Simulation summary

gaseous In(NMe2)3 / ωB97M-V//r2SCAN+rVV10 (remark: only r2SCAN+rVV10 has a lab check's verdict) / ΔE for 2 monomers → dimer, per dimer -2.20 eV